crystal & case & functional & total (electronic + ionic) dielectric constant & experimental value \\
\hline
zincblende aluminum arsenide & -1% biaxial strain in the (001) plane & PBE & 11.5 & unstrained AlAs (F-43m): static permittivity 10.06 (300 K) \\